DFT results

VBaF₆ (R-3m, no. 166); AM05; formation energy: -3.41 eV per atom